Crystal	Case	Functional	Remark	Result
bare Cu(111)	reaction C5HF6O2* + H2 → Hhfac + H* at a full inhibitor layer of hexafluoroacetylacetone (enol) (bound by Hhfac → C5HO2F6* + ½ H2; 2.7 per nm²), 1.48 nm² cell	optB88-vdW//r2SCAN+rVV10	r2SCAN+rVV10 missed its lab check on layers' densities and losses	energy of the adsorbed products relative to the separated reactants -0.28 eV; reaction energy between isolated reactants and isolated products 0.75 eV; reaction energy between isolated reactants and isolated products, surface annealed 0.70 eV; by-product desorption energy 1.02 eV
SiO₂(101) (α-cristobalite, 4.9 single SiOH/nm²)	reaction O-H* + MoCl5 → O-MoCl4* + HCl, 1.63 nm² cell	r2SCAN+rVV10	not checked against measurements	energy of the adsorbed products relative to the separated reactants -1.00 eV; reaction energy between isolated reactants and isolated products -0.53 eV; by-product desorption energy 0.48 eV
CHNC(ads) → CH(ads) + CN(ads) on Ru(0001)	-	optB88-vdW//rev-vdW-DF2	not checked against measurements	surface reaction energy ΔE, each adsorbate in its own cell -0.93 eV
reaction AlH(Me-amd)* → Al(Me-amd)* + H* on Al-terminated RuAl(100)	Me-amd: N,N'-dimethylacetamidinate	rev-vdW-DF2	this method puts whole depositions too far uphill	surface reaction energy ΔE, each adsorbate in its own cell 0.44 eV
cleavage of fluorine from surface-bound SiHF, with SiH and F both staying adsorbed, on NiSi₂(111) terminated by silicon	-	optB88-vdW//rev-vdW-DF2	not checked against measurements	surface reaction energy ΔE, each adsorbate in its own cell -0.23 eV
bond-breaking step that turns adsorbed CH₃NCH into adsorbed CH₂NCH plus hydrogen adatom on Al/Ir-terminated IrAl(110)	-	optB88-vdW//rev-vdW-DF2	not checked against measurements	surface reaction energy ΔE, each adsorbate in its own cell 0.36 eV
RhCl(PF₃)(ads) → RhCl(ads) + PF₃(ads) on Rh(211)	-	rev-vdW-DF2	this method puts whole depositions too far uphill	surface reaction energy ΔE, each adsorbate in its own cell -0.22 eV
SiBCN (amorphous, 8 at% H, model formula Si₂₈B₂₄N₅₄C₈H₁₀)	reaction B-C + HF → B-F + H-C of one molecule with one B-C bond, at one 1.64 Å bond picked for a low product, with the attacked B bonded to 1 N and 2 C, and the leaving C to 2 B and 2 Si at angles of 91°, 117° and 121° to the bond	r2SCAN+rVV10	this method missed its lab check on reaction energies; the glass is a bond-switching model; this glass's gap and easiest reactions may be those of defects; the molecule splits at another bond first	reaction energy ΔE referenced to the isolated molecule and the bare glass, negative if favorable -2.40 eV
AlH₂(N(CH₃)₂)(a) → AlH₂(a) + N(CH₃)₂(a) on mixed Al/Ni-terminated NiAl (110)	-	rev-vdW-DF2	this method puts whole depositions too far uphill	surface reaction energy ΔE, each adsorbate in its own cell 0.86 eV
amorphous WO₃ with an OH density of 4.1 nm⁻², as a model of native W oxide	reaction O-H* + Ru(acac)2(CO)2 → O-Ru(acac)(CO)2* + Hacac (Ru(acac)2(CO)2 = bis(acetylacetonato)dicarbonylruthenium), 1.46 nm² cell	r2SCAN+rVV10	not checked against measurements; one patch of a glass that a learned potential made	energy of the adsorbed products relative to the separated reactants -0.94 eV; reaction energy between isolated reactants and isolated products -0.08 eV; by-product desorption energy 0.87 eV
RuH(PF₃)* → Ru(PF₃)* + H* on Ru/Si-terminated RuSi(110) with the CsCl structure	-	r2SCAN+rVV10//rev-vdW-DF2	this method puts whole depositions too far uphill	surface reaction energy ΔE, each adsorbate in its own cell 0.54 eV
reaction AlH2(iPr-amd)* → AlH(iPr-amd)* + H* on Al/Co-terminated CoAl(110)	iPr-amd: N,N'-diisopropylacetamidinate	r2SCAN+rVV10//rev-vdW-DF2	this method puts whole depositions too far uphill; the slab's lower magnetic state isn't used	surface reaction energy ΔE, each adsorbate in its own cell -0.05 eV